* cubic AlAsTe [P213, #198]: HSE06 calculated energy band gap 0.90 eV
* Hg2USe2 [C2/m]: HSE06 calculated energy band gap 0.00 eV
* monoclinic Cs2CaThTe4 [P2/m, #10]: r2SCAN+rVV10 calculated energy band gap 1.65 eV
* monoclinic CsGdP4O12 [P21/c, #14]: r2SCAN calculated energy band gap 5.31 eV
* monoclinic C18H16FNO [P21, #4]: HSE06 calculated energy band gap 4.07 eV
* cubic Cs2LiMn(CN)6 [Fm-3m, #225]: HSE06 calculated energy band gap 2.53 eV
* rhombohedral LiPaCSe [R-3m, #166]: HSE06 calculated energy band gap 1.06 eV
* orthorhombic C3H7NO2 [P212121, #19]: HSE06 calculated energy band gap 7.03 eV